crystal & symmetry & functional & result \\
\hline
W$_{2}$MoTe$_{2}$Se$_{4}$ & P3m1 & r²SCAN+rVV10 & Te 5p PDOS per atom integrated over occupied states 4.1; Te 5p-band center vs. VBM (occupied states) -3.33 eV; Se 4p PDOS per atom integrated over occupied states 4.2; Se 4p-band center vs. VBM (occupied states) -3.89 eV \\
ScPd$_{2}$Sn$_{2}$ & Pmmn & r²SCAN & Sc 3d PDOS per atom integrated over occupied states 1.7; band center ε_3d − E$_{F}$ of occupied Sc states -2.49 eV; Pd 4d PDOS per atom integrated over occupied states 9.3; band center ε_4d − E$_{F}$ of occupied Pd states -3.78 eV; Sn 5s PDOS per atom integrated over occupied states 1.4; band center ε_5s − E$_{F}$ of occupied Sn states -7.76 eV \\